Task: estimate the DFT-PBEsol result for hexagonal ScCdSi (space group P-6m2).
Answer: average DOS within approximately ±0.4 eV of the Fermi level 0.456 states/eV per atom